Compound  Space group  System  Method  Electron effective mass [electron masses]  experiment
Mo2GaLiO8  No. 2  -  r2SCAN+rVV10, without spin-orbit coupling, over all directions  5.69  -
Al2CuAgTe4  No. 82  -  r2SCAN, without spin-orbit coupling, over all directions  0.16  -
AlMg2AgS4  No. 31  -  r2SCAN, without spin-orbit coupling, over all directions  0.27  -
Bi2CaS4  No. 166  -  r2SCAN, without spin-orbit coupling, over all directions  0.34  -
Tl3LiO2  No. 12  -  r2SCAN, over all directions  0.42  -
Ba3MoO6  R-3  -  r2SCAN+rVV10  1.45  -
SnZnMgO4  No. 95  carriers: electrons  HSE06 with spin-orbit coupling where it matters, over all directions  0.31  -
Mg2GeSiN4  Pmn21  -  r2SCAN  0.32  -
Al2MgGeN4  No. 121  -  r2SCAN  0.36  -
half-Heusler TiPtSn  F-43m  -  r2SCAN  0.82  -
SrB4O7  No. 31  -  r2SCAN  1.53  -
Ca2YW2O8(AsO4)  I41/a  -  HSE06 with spin-orbit coupling where it matters, over all directions  2.35  -
LaAsO3  No. 11  -  r2SCAN+rVV10  1.26  -
Ba3Al2P4  Pnma  -  r2SCAN, without spin-orbit coupling, over all directions  1.05  -
NaAsS2  No. 14  -  r2SCAN, without spin-orbit coupling, over all directions  0.60  -
AgBiSCl2  Cmcm  -  r2SCAN, over all directions  0.40  -
Zn5In2Te8  I-4m2  carriers: electrons  HSE06 with spin-orbit coupling where it matters, over all directions  0.18  -
Ga2Sr3O6  No. 139  -  r2SCAN+rVV10  0.41  -
NaKSiF6  No. 62  -  r2SCAN+rVV10  0.58  -
CuPN2  I-42d  -  r2SCAN  0.41  -
BaTe2O6  No. 63  -  HSE06 with spin-orbit coupling where it matters, over all directions  1.07  -
CoCu2Sr2O2Se2  No. 139  -  r2SCAN+rVV10  1.44  -
Ga3SiCN3  No. 31  -  r2SCAN, without spin-orbit coupling, over all directions  0.28  -
ZnIn2GeN4  I-42m  -  r2SCAN, without spin-orbit coupling, over all directions  0.10  -
2H-SiC  No. 186  -  HSE06 with spin-orbit coupling where it matters, over all directions  0.34  SiC (α, P63mc): electron mass = 0.6 m_e (averaged effective mass)
Sn2MgO5  No. 63  -  HSE06 with spin-orbit coupling where it matters, over all directions  0.31  -
BaGeSi3O9  No. 188  -  r2SCAN+rVV10  0.54  -
Ag2Te4O11  P-1  -  HSE06 with spin-orbit coupling where it matters  1.03  -
corundum-type In2S3  -  -  r2SCAN+rVV10, without spin-orbit coupling, over all directions  0.11  -
orthorhombic perovskite TiCaO3  -  -  r2SCAN, without spin-orbit coupling, over all directions  0.88  -
Bi2CaSe4  No. 166  -  r2SCAN, over all directions  0.23  -
Ruddlesden–Popper Ti2Sr3O7  -  carriers: electrons  HSE06 with spin-orbit coupling where it matters, over all directions  0.63  -